Computed values

orthorhombic AgNiS3Sb (P212121) / r2SCAN / splitting of the top two valence bands 0.00 eV